First-principles data

compound  space group  theory  K0 [GPa]
Al₈EuFe₄  I4/mmm  DFT-r2SCAN  104
HgAsP  P1  DFT-r2SCAN  32
Hf₂N₄Zr  Cmcm  DFT-r2SCAN  246
Al₇Mn₅Zr  Cm  DFT-r2SCAN  97
Ba₃Ge₄Zn₄  Immm  DFT-r2SCAN  51
OSc₃Sn  Pm3̄m  DFT-r2SCAN  108
C12H18N4  P21/c  r²SCAN+rVV10  12
C₁₀H₁₀O₂S₂  C2/c  r²SCAN+rVV10  13
La₂MnScSe₆  P2₁/c  r²SCAN+rVV10  66
SrRhIr  Imma  DFT-r2SCAN  140
C₂SnTi₄Zn  P6̄m2  DFT-r2SCAN  140
NiAs-type IrSn  -  DFT-r2SCAN  173
AsCd₂P₃Si₂  C2  DFT-r2SCAN  79
ScSi₄TiZr₄  P4/m  DFT-r2SCAN  132
Cu₄P₃Y  P4/nmm  DFT-r2SCAN  121
C16H10CdN6S2  P-1  r²SCAN+rVV10  21
Ge₄SeTe₃  R3m  r²SCAN+rVV10  38
LaNi3Pt2  Cmmm  DFT-r2SCAN  168
GeLa₈Se₇  Fm3̄m  r²SCAN+rVV10  73
La₈Mg₂Y  C2/m  DFT-r2SCAN  27
HoHP4O12  P21/c  DFT-r2SCAN  39
As₄Ba₄Hf  P4₂/nmc  r²SCAN+rVV10  40
BaPb  Cmcm  DFT-r2SCAN  27
Sb₂Tl₇  Im3̄m  r²SCAN+rVV10  32